Calculated properties

In2Al3GaSe6 (Cm) / PET-OMAD-S+D3(BJ) (machine-learned potential) / Voigt–Reuss–Hill shear modulus: 17.32 GPa / Young's modulus (Voigt–Reuss–Hill average): 44.07 GPa / max. Γ phonon freq. (computed cell): 391.3 cm⁻¹ / enthalpy of mixing ΔH_mix from the C2/m end members InGa2Se3 and InAl2Se3: -8.142 meV per atom / Voigt-Reuss-Hill Poisson ratio ν_VRH: 0.272